Compound & Case & Theory & Remark & Initial-state O 1s core-level binding energy shift relative to the O average in the defect-free film [eV] & ΔE_B(O 1s, initial state) with respect to the same site in the defect-free cell [eV] \\
\hline
low-density a-InGaZnO₄ (ρ = 5.53 g/cm³) & O atom (bonded to 3 In and 1 Zn; 2.97 Å from the defect) at an O vacancy (charge 0; the missing O was bonded to 1 In, 1 Ga and 1 Zn; nearest metals Ga at 1.6 Å, In at 1.8 Å, Zn at 1.9 Å, Zn at 3.1 Å and Zn at 3.1 Å) & r2SCAN & not checked against measurements; a learned potential made the glass; includes a lasting rearrangement of the glass; with the core hole its sign may differ & -0.21 & -0.15 \\